Computed values

Formula	Space group	Case	Functional	Result	experiment
Pb2FeNbO6	P4/mmm, no. 123	-	DFT (r2SCAN)	density of states within about 0.2 eV of the Fermi energy 0.119 states/eV per atom; electron spin polarization in an energy window around EF -46.39 %; maximum atom-resolved spin moment 4.042 μB	PbFe0.5Nb0.5O3 (alloy, rhombohedral perovskite, R3): ordered moment = 2.55 μB (polycrystal, for Fe, 4.2 K, neutron diffraction)
ordered Hf0.5Zr0.5N	P4/mmm, no. 123	-	AM05	density of states within about 0.2 eV of the Fermi energy 0.298 states/eV per atom; average electron speed at the Fermi level 10.48 10⁵ m/s	-
NbCrN	P4/nmm, no. 129	(001) plane strained biaxially by -0.5%	DFT-PBE	density of states within about 0.2 eV of the Fermi energy 0.371 states/eV per atom; elastic strain energy 1.211 meV/atom; average of the two in-plane principal stresses (tension taken as positive) -3.569 GPa	-
BiSbS3	Immm, no. 71	-	DFT (r2SCAN)	density of states within about 0.2 eV of the Fermi energy 0.214 states/eV per atom	-
PbNbCSn	P3m1	on the lattice of PbTiCSn	DFT-PBEsol	density of states within about 0.2 eV of the Fermi energy 0.743 states/eV per atom	-
LuVO3	Pm-3m, no. 221	at the lattice parameters of LaVO3	TPSS	density of states within about 0.2 eV of the Fermi energy 0.680 states/eV per atom; electron spin polarization in an energy window around EF 91.93 %	-
RhPtAl2	C2/m, no. 12	-	DFT-PBE	density of states within about 0.2 eV of the Fermi energy 0.568 states/eV per atom; average electron speed at the Fermi level 5.217 10⁵ m/s	-
Sc3NSe3	P-62m	+3% uniaxial strain along [11-20]	DFT-PBEsol	density of states within about 0.2 eV of the Fermi energy 0.059 states/eV per atom; elastic strain energy 5.259 meV/atom; uniaxial tensile stress (negative in compression) 2.944 GPa	-
W2Ni	I4/mmm, no. 139	-	DFT-PBEsol	density of states within about 0.2 eV of the Fermi energy 1.345 states/eV per atom; average electron speed at the Fermi level 2.112 10⁵ m/s	-
KSnO3	P4mm, no. 99	applied [100]–[001] shear of +5.4%	DFT-PBEsol	density of states within about 0.2 eV of the Fermi energy 0.960 states/eV per atom; elastic strain energy 3.305 meV/atom; shear stress σs 1.189 GPa	-
hexagonal NiSe	P63/mmc	-	LAK	density of states within about 0.2 eV of the Fermi energy 0.585 states/eV per atom	-
Cu2NBr	C2, no. 5	at the lattice parameters of Cu2NCl	DFT-PBE	density of states within about 0.2 eV of the Fermi energy 0.427 states/eV per atom; average electron speed at the Fermi level 4.225 10⁵ m/s	-